Computed values

Formula  Space group  Theory  Remark  Result
monoclinic Pb2Se2VO8Cl  P21  r2SCAN meta-GGA  doubtful  me* 1.90 m0
Cs3Na2Br5  I4/mmm  DFT (PBE)  -  D_calc 3.274 g/cm^3; average nearest-neighbor distance 3.272 Å; lattice parameter a 4.998 Å; c-axis lattice parameter 34.28 Å; ⟨dNN⟩ (Cs site, 6-fold coordination) 3.558 Å